First-principles data

ordered Cd0.25Zn0.75Te (space group Cm)
functional: DFT (PBEsol)
average electron effective mass: 0.08 m0

CdAuAlO4 (space group R3m)
functional: DFT (PBEsol)
atomic volume: 12 Å³/atom

Nd2CoO4 (space group I4/mmm)
functional: DFT (PBE)
net magnetization: 1.1 Bohr magnetons per atom

HfZr3S8 (space group P-4m2)
functional: DFT (PBEsol)
remark: doubtful
directional harmonic mean hole mass ⟨1/m_h*⟩⁻¹: 0.345 m0

AgLiBi2O6 (space group R3), on the lattice of NaLiBi2O6
functional: WC
calculated electronic band gap: 0.0 eV

Co2InGe6 (space group P4/mbm)
functional: DFT (PBE)
cell parameter a: 6.101 Å
unit-cell edge length c: 8.207 Å

ordered Cs0.5Li0.5Te (space group P63/mmc)
functional: DFT (PBEsol)
atomic volume: 39 Å³/atom

TiMoCoAl5 (space group P4/mmm)
functional: DFT (PBE)
C33: 229.1 GPa
C44: 90.06 GPa
Voigt-Reuss-Hill Poisson ratio ν_VRH: 0.294